Computed values

Calculations on Li12MnO7 (space group Pnma) with LDA+U yield a spin-spiral rotation angle per unit length (generalized Bloch theorem) of 427 ° per nm.
Calculations on V2MgO3 (space group I4/mmm) with LDA+U yield a spin-spiral rotation angle per unit length (generalized Bloch theorem) of 850 ° per nm.
With LDA, we obtain for GaMnPd2 (space group I4/mmm) a spin-spiral rotation angle per unit length (generalized Bloch theorem) of 130 ° per nm.